alpha-alumina (space group No. 167), germanium–carbon defect pair (Ge_{Al}–C_{Al}), charge +1, spin 1/2, about C3 symmetry, nucleus: Al with 6 O at 1.82 to 2.16 Å, 2.99 Å from the atom with the most spin, mean of 3 alike by r2SCAN on HSE06 geometries => quadrupole coupling eQVzz/h of ²⁷Al 4.82 MHz, net spin on the atom (in its Voronoi cell) 0.003 electrons
wurtzite AlN (space group P63mc), Li on Al's site, charge +1, spin 3/2, about C3v symmetry, nucleus: Al with 4 N at 1.87 to 1.90 Å, 1.9 Å from the atom with the most spin, mean of 6 alike by PBEsol on HSE06 geometries => quadrupole coupling eQVzz/h of ²⁷Al 2.98 MHz, net spin on the atom (in its Voronoi cell) 0.001 electrons